Simulation summary

Task: estimate the PET-OMat-S (machine-learned potential) result for NbO4Y in P2_1 ((001) biaxial strain, ε = -1%).
Answer: energy difference ΔE with respect to the unstrained lattice 2.337 meV/atom and average in-plane stress (σxx + σyy)/2 (tensile > 0) -3.062 GPa

Q: What does DFT-PBEsol give for MoSi2-type Al2Os ((001) biaxial strain, ε = -0.8%)?
A: The energy difference ΔE with respect to the unstrained lattice is 2.187 meV/atom and the average in-plane stress (σxx + σyy)/2 (tensile > 0) is -3.216 GPa.

Task: estimate the MACE-MPA-0 (machine-learned potential) result for SiTi in Cmmm ((010) biaxial strain, ε∥ = +1%, ε⊥ = 0).
Answer: energy difference ΔE with respect to the unstrained lattice 3.292 meV/atom and average in-plane stress (σxx + σyy)/2 (tensile > 0) 3.507 GPa

Task: estimate the PET-MAD-S 1.6 (machine-learned potential) result for CN3Zr6 in R3 (under uniaxial strain of +1.5% in the [0001] direction).
Answer: energy difference ΔE with respect to the unstrained lattice 2.731 meV/atom and longitudinal stress in uniaxial tension (+) or compression (−) 4.033 GPa

Q: What does DFT-PBEsol give for KLuS2 in R-3m (-3% biaxial strain in the (10-10) plane)?
A: The energy difference ΔE with respect to the unstrained lattice is 14.60 meV/atom and the average in-plane stress (σxx + σyy)/2 (tensile > 0) is -3.394 GPa.

Task: estimate the PET-MAD-S 1.6 (machine-learned potential) result for ferroelectric LiNbO3 (+2.25% [1-100]/[0001] shear strain).
Answer: energy difference ΔE with respect to the unstrained lattice 1.006 meV/atom and shear stress 1.298 GPa

Q: What does DFT (LDA) give for BLiSe2 in P3m1 ((0001) biaxial strain, ε∥ = +3%, ε⊥ = 0)?
A: The energy difference ΔE with respect to the unstrained lattice is 13.24 meV/atom and the average in-plane stress (σxx + σyy)/2 (tensile > 0) is 3.919 GPa.

Q: What does DFT-PBEsol give for Sn3Ge3N8 in P-6 (-1% uniaxial strain along [1-100])?
A: The energy difference ΔE with respect to the unstrained lattice is 0.571 meV/atom and the longitudinal stress in uniaxial tension (+) or compression (−) is -1.158 GPa.

Task: estimate the Tersoff (force field) result for Ge15Si in P3m1 ((0001) biaxial strain, ε = +2%).
Answer: energy difference ΔE with respect to the unstrained lattice 10.01 meV/atom and average in-plane stress (σxx + σyy)/2 (tensile > 0) 3.453 GPa

Q: What does DFT-PBE give for Ba2ZrSnO6 in Fm-3m (+2% biaxial strain in the (001) plane, other dimensions held) (remark: doubtful)?
A: The energy difference ΔE with respect to the unstrained lattice is 11.42 meV/atom.

Q: What does vdW-DF2 give for Li2CdZnF6 in R3 (-1.5% biaxial strain in the (11-20) plane)?
A: The energy difference ΔE with respect to the unstrained lattice is 1.473 meV/atom and the average in-plane stress (σxx + σyy)/2 (tensile > 0) is -1.491 GPa.

Task: estimate the DFT-PBEsol result for Ti3GeO8 in Cm (+1.5% biaxial strain in the (100) plane).
Answer: energy difference ΔE with respect to the unstrained lattice 4.278 meV/atom and average in-plane stress (σxx + σyy)/2 (tensile > 0) 4.237 GPa